Simulation summary

1. SrPbO2 in P21/c: r²SCAN+rVV10 magnetic moment per atom 0.0 μB/atom
2. Nb3Ge2 in P4/mbm: DFT-r2SCAN magnetic moment per atom 0.0 μB/atom
3. Pd3SnH in Pm-3m: DFT-r2SCAN magnetic moment per atom 0.0 μB/atom
4. Cu7Ag3 in P4/mmm: r²SCAN+rVV10 magnetic moment per atom 0.0 μB/atom
5. N₃Y₂Zr₂ in R3̄m: DFT-PBEsol (remark: the magnetic order is undecided) magnetic moment per atom 0.0 μB/atom
6. tetragonal Fe₈O₂₃Sr₈: r²SCAN+U (remark: the magnetic order is undecided) magnetic moment per atom 0.7 μB/atom
7. AlFeSi in Cmce: DFT-r2SCAN magnetic moment per atom 0.0 μB/atom
8. CdGaSSb in Pca2₁: r²SCANh magnetic moment per atom 0.0 μB/atom
9. Pt4BeZn3 in P4/mmm: DFT-r2SCAN magnetic moment per atom 0.0 μB/atom
10. Bi₂CoTi₄ in I4/mcm: DFT-r2SCAN (remark: the magnetic order is undecided) magnetic moment per atom 0.0 μB/atom
11. LiThCu4 in F-43m: DFT-r2SCAN magnetic moment per atom 0.0 μB/atom
12. MgO₁₀P₂Ti₂ in P2₁/c: r²SCAN+U magnetic moment per atom 0.0 μB/atom
13. Bi₂O₅S in Aem2: DFT-r2SCAN magnetic moment per atom 0.0 μB/atom
14. pyrochlore Y2Ge2O7 in Fd-3m: DFT-r2SCAN magnetic moment per atom 0.0 μB/atom
15. TmAgTe2 in P-3m1: DFT-HSE06 (remark: 4f moments left out) magnetic moment per atom 0.0 μB/atom
16. MoNbS₄ in Pm: optB86b-vdW magnetic moment per atom 0.0 μB/atom
17. ordered Sn₀.₂₅Si₀.₇₅O₂ in P3₂21: DFT-HSE06 magnetic moment per atom 0.0 μB/atom
18. scandium tellurate in P4₂/mnm: DFT-r2SCAN magnetic moment per atom 0.0 μB/atom
19. Hf₂IrMn in Fm3̄m: DFT-r2SCAN magnetic moment per atom 0.0 μB/atom
20. Ca₂Ir₃O₈ in R3̄m: DFT-r2SCAN (remark: the magnetic order is undecided) magnetic moment per atom 0.1 μB/atom
21. B₂O₆Pb₃ in C2/m: DFT-HSE06 magnetic moment per atom 0.0 μB/atom
22. CsGdMo2O8 in Pccm: r²SCAN+U (remark: the magnetic order is undecided) magnetic moment per atom 0.0 μB/atom
23. Zn2Sn2AsP3 in C2: DFT-HSE06 magnetic moment per atom 0.0 μB/atom
24. GeTi₃ in Cmcm: DFT-r2SCAN (remark: the magnetic order is undecided) magnetic moment per atom 0.0 μB/atom
25. O₄Sn₂Ti in P4₂/mbc: r²SCANh magnetic moment per atom 0.0 μB/atom
26. BPSi₂ in I4̄2d: DFT-HSE06 magnetic moment per atom 0.0 μB/atom
27. alpha-vanadia in Pmmn: r²SCAN+rVV10 magnetic moment per atom 0.0 μB/atom
28. HIn₂Ti₆ in Fm3̄m: DFT-r2SCAN magnetic moment per atom 0.0 μB/atom
29. ordered Mg₀.₈Zn₀.₂Se in R3m: DFT-HSE06 magnetic moment per atom 0.0 μB/atom
30. kagome-staircase nickel orthovanadate: r²SCAN+U (remark: the magnetic order is undecided) magnetic moment per atom 0.2 μB/atom
31. Zr6C2N in P42/mnm: DFT-r2SCAN magnetic moment per atom 0.0 μB/atom
32. Bi3AsTe3S3 in P1: rev-vdW-DF2 magnetic moment per atom 0.0 μB/atom